Calculated properties

Task: estimate the DFT (PBE) result for the Cu3Sc (100) surface [I4/mmm] (3.9 Å thin film).
Answer: surface energy γ 1.29 J m-2

Q: What does DFT (r2SCAN) give for the AlCuNi (010) surface [Imm2] (5.0 Å thin film) (remark: doubtful: it includes the strain energy of another functional's geometry)?
A: The surface energy γ is 2.09 J m-2.